PBEsol ΔSCF on r²SCAN+rVV10 geometries predicts that an N atom (in C8H25N4Sn; bonded to 2 C and Sn; accepting an H bond from O) of reacted Sn(NMe2)4 (turned into C8H25N4Sn (with H from the slab, on O)) on amorphous SiO2 with 4.1 OH per nm² (coverage 0.69 per nm²) (remark: not checked against measurements; one small patch, and a learned potential made the glass; the surface is metastable, as it has a lower form; other products may be lower) has a N 1s core-level shift (CLS) referenced to N with 2 C and one Sn as bonded neighbors in the isolated Sn(NMe2)4 molecule of 0.94 eV.